First-principles data

SevenNet-l3i5 (machine-learned potential) gives an ultrathin sheet of Ga3In3S2Se4 an energy of mixing from In3Se2S and Ga3Se2S as such sheets of 16.66 meV/atom.